Calculated properties

tetragonal SrSe3 in P-421m, no. 113 | PBEsol (remark: doubtful) | static dielectric constant ε_0 20.9
tetragonal ReNaKRbO4 in I-4, no. 82 | PBEsol | static dielectric constant ε_0 7.9
tetragonal Na3BrI2 in I4/mmm, no. 139 | PBEsol | static dielectric constant ε_0 7.9
orthorhombic CdSiAsP in I212121, no. 24 | r2SCAN | static dielectric constant ε_0 12.9
Ag2AlGaSTe3 in P1 | PBEsol (remark: doubtful) | static dielectric constant ε_0 12.3
monoclinic AuCaBaO2Cl in P2/m, no. 10 | PBEsol | static dielectric constant ε_0 11.2
orthorhombic K2SiF2Br2Cl2 in Fmmm, no. 69 | PBEsol | static dielectric constant ε_0 7.4
cubic strontium gallate (SrGa2O4) in Fd-3m, no. 227 | PBEsol | static dielectric constant ε_0 12.7; vs measured: SrGa2O4 (phase not stated): static permittivity 9.2 (ceramic, at microwave frequency, sintered at 1275 C)